Within LAK on r2SCAN geometries, a Ga atom (bonded to 4 O; 3.51 Å from the defect) at interstitial H (charge -1; as a hydroxyl; nearest metals Ga at 2.4 Å, In at 2.5 Å, Zn at 2.6 Å, In at 2.6 Å and Ga at 3.5 Å) in a-InGaZnO4 model prepared by cooling at 3 K/ps (remark: such values missed their lab check; a learned potential made the glass; metals trap two of the electrons, and in HSE06 such forms are almost never as stable as charge +1; includes a lasting rearrangement of the glass) is found to have a ⁷¹Ga quadrupole coupling C_Q (eQV_zz/h) of -15.6 MHz.